First-principles data

LaSeF (#166) by PET-MAD-S 1.6 (machine-learned potential) => stiffness matrix element C44 13.21 GPa, ν_VRH 0.280, speed of sound (longitudinal, polycrystalline) 3.811 km/s, polycrystalline transverse sound velocity 2.107 km/s, elastic-constant Debye temperature T_D 238.5 K